Formula	Case	Method	Remark	Result
(CH₃)₂NNH₂* dissociation into N(CH₃)₂* and NH₂* on W(110)	-	r²SCAN+rVV10//rev-vdW-DF2	not checked against measurements	reaction energy with each species adsorbed separately -2.50 eV
CH₂C(CH₂)CH₂O* decomposition to tmm* and O* over Ru(10-15)	tmm: trimethylenemethane	rev-vdW-DF2	not checked against measurements	reaction energy with each species adsorbed separately -1.19 eV
the reaction P(CH3)3* → P(CH3)2* + CH3* on Cu(111)	-	optB88-vdW//rev-vdW-DF2	not checked against measurements	reaction energy with each species adsorbed separately 0.95 eV
the reaction Al(N(CH3)2)I* → AlI* + N(CH3)2* on Al-terminated γ-TiAl(110)	-	RPBE//rev-vdW-DF2	this method puts whole depositions too far uphill	reaction energy with each species adsorbed separately 0.41 eV
BHBr₂(ads) → BHBr(ads) + Br(ads) on the Mo(110) surface	-	r²SCAN+rVV10//rev-vdW-DF2	not checked against measurements	reaction energy with each species adsorbed separately -1.25 eV
reaction SiH4* → SiH3* + H* on Ni/Si-terminated NiSi(111) precovered with 1.9 acac per nm²	1.54 nm² cell, acac: acetylacetonate	optB88-vdW//rev-vdW-DF2	not checked against measurements	reaction energy with each species adsorbed separately -0.98 eV
methylated a-SiO₂ (SiOCH model) with 2.8 Si-CH₃ and 1.4 OH per nm²	reaction CF3COOH → C2HO2F3(CH3)* (in which the surface's Si-C bond parts, with what it took from the surface in brackets), 1.45 nm² surface unit cell	r²SCAN+rVV10	not checked against measurements; one patch of a glass that a learned potential made; the slab may have a lower form	reaction energy from the separated reactants to the adsorbed products -1.72 eV
dissociation of SiH₂OCH(CH₂N(CH₃)₂)(CH₃)* into dmap* and SiH₂* on the Ni(111) surface	dmap: 1-dimethylamino-2-propoxide	rev-vdW-DF2	not checked against measurements	reaction energy with each species adsorbed separately 0.14 eV
the reaction HI* + O* → OH* + I* on Al-terminated θ-CuAl2(001)	-	RPBE//rev-vdW-DF2	not checked against measurements	reaction energy with each species adsorbed separately -0.73 eV
surface reaction AlH(CH₃)₂Cl_ads → AlH(CH₃)₂_ads + Cl_ads on NiAl(110), Al/Ni termination	-	optB88-vdW//rev-vdW-DF2	this method puts whole depositions too far uphill	reaction energy with each species adsorbed separately -0.21 eV
elementary step CHCHCC(C)O* + O* → CCHCC(C)O* + OH* on Ir(211)	-	RPBE//rev-vdW-DF2	not checked against measurements	reaction energy with each species adsorbed separately 0.44 eV
a-SiCN:H (39 at.% H, Si₃₆N₂₂C₂₈H₅₄)	reaction Si-N + NH3 → Si-NH2 + H-N of one molecule with one Si-N bond, attack on Si bonded to 3 N and 1 C, at one 1.77 Å bond chosen for a low-energy TS, the leaving N linking 3 Si with angles of 118° and 122° to that bond	r²SCAN+rVV10	this method missed its lab check on reaction energies; the glass is a bond-switching model	reaction energy relative to the gas-phase molecule and the pristine glass (negative = exothermic) -0.50 eV
clean TiN(100) surface	reaction [C4H9O3P]H* + Hf(NMe2)4 → [C4H9O3P]Hf(NMe2)3* + HNMe2 (Hf(NMe2)4 = tetrakis(dimethylamido)hafnium) at a full inhibitor layer of butylphosphonic acid (bound by BuPO3H2 → PC4H10O3* + ½ H2; 5.6 per nm²), less one molecule per cell,, 1.78 nm² surface unit cell	rev-vdW-DF2//r²SCAN+rVV10	not checked against measurements	reaction energy from the separated reactants to the adsorbed products 1.51 eV; net reaction energy with reactants and products at infinite separation 0.91 eV
surface step MoO(OH)Cl₂* + H* ⟶ MoOCl₂* + H₂O* on Mo₃Si(110) terminated by Si	-	rev-vdW-DF2	this method puts whole depositions too far uphill	reaction energy with each species adsorbed separately 0.28 eV
*SiF₂I₂ → *SiFI₂ + *F on C54-TiSi₂(111) (Si-terminated)	-	optB88-vdW//rev-vdW-DF2	not checked against measurements	reaction energy with each species adsorbed separately -0.51 eV
ZrO₂(-111) (monoclinic phase, bare surface)	etch step HCl(g) → Cl (on 1 Zr) + H (on 1 O) (HCl splitting its H-Cl bond, starting over Zr and O), surface unit cell of 1.33 nm²	ωB97M-V//r²SCAN+rVV10	not checked against measurements	E(product) − E(separated reactants) -2.13 eV
a-Al₂O₃ (7.2 OH/nm²)	reaction O-H* + BuCHCH2 → O-(BuCHCH2·H)* (BuCHCH2 = 1-hexene), 1.11 nm² surface unit cell	rev-vdW-DF2//r²SCAN+rVV10	not checked against measurements; one patch of a glass that a learned potential made; the slab has a lower form	reaction energy from the separated reactants to the adsorbed products -0.89 eV
step in which adsorbed AlH(CH₃)₂ and adsorbed TaBr₅ react to give adsorbed AlH(CH₃)₂Br and adsorbed TaBr₄ on Al-terminated Al₃Ta(110)	-	r²SCAN+rVV10//rev-vdW-DF2	this method puts whole depositions too far uphill	reaction energy with each species adsorbed separately -0.62 eV
a-Si₂N₂O	reaction Si-O + H2O → Si-OH + H-O of one molecule with one Si-O bond, one representative site, d(Si–O) = 1.64 Å, ∠Si–O–Si = 114°, attacked Si bound to 1 O + 3 N, leaving O to 2 Si	r²SCAN+rVV10	this method missed its lab check on reaction energies; a learned potential made the glass; other bonds change too; the attacked bond doesn't fully break	reaction energy relative to the gas-phase molecule and the pristine glass (negative = exothermic) 1.21 eV
the reaction Ru(cyclo[CCHCHCHCHCH])* → Ru* + cyclo[CCHCHCHCHCH]* on Ru/Si-terminated CsCl-type RuSi(110)	-	optB88-vdW//rev-vdW-DF2	this method puts whole depositions too far uphill	reaction energy with each species adsorbed separately 0.53 eV
a-HfO₂ (6.7 OH/nm²)	reaction O-H* + HfCl4 → O-HfCl3* + HCl at a full inhibitor layer of pyrrole (bound by pyrrole + OH* → C4H4N* + H2O; 3.3 per nm²), 1.19 nm² surface unit cell	ωB97M-V//r²SCAN+rVV10	not checked against measurements; one patch of a glass that a learned potential made	net reaction energy with reactants and products at infinite separation -0.50 eV
amorphous AlOF	ligand transfer F* + TiCl4 → Cl* + TiFCl3, which hands Cl to a top Al atom (originally bonded to 4 F and 2 O), 1.39 nm² cell	RPBE//r²SCAN+rVV10	not checked against measurements; one site of one small amorphous model; the product has a lower form; the starting site has a lower form	reaction energy ΔE = E(separated products) − E(separated reactants) 1.16 eV; reaction energy of the product desorption step 0.09 eV
surface reaction C₂H₂_ads → CHC_ads + H_ads on HfN(100), Hf/N termination	-	r²SCAN+rVV10//rev-vdW-DF2	not checked against measurements; the program warned about an electronic state	reaction energy with each species adsorbed separately -0.08 eV
hydrogen-passivated Si₀.₅Ge₀.₅(100)-(2×1) surface with a single H on every dimer atom	reaction Si-H* + Hf(NMe2)4 → Si-Hf(NMe2)3* + HNMe2 (Hf(NMe2)4 = tetrakis(dimethylamido)hafnium), 1.22 nm² surface unit cell	HSE06-D3(BJ)//r²SCAN+rVV10	not checked against measurements; one random arrangement of the alloy	reaction energy from the separated reactants to the adsorbed products -0.93 eV; net reaction energy with reactants and products at infinite separation -0.47 eV; byproduct desorption energy, E_des 0.46 eV